Crystal	Symmetry	System	Method	Surface energy [J/m2]
InAl4AsSb4	R3m	(11-20) surface, 8.7 Å film	r²SCAN	0.55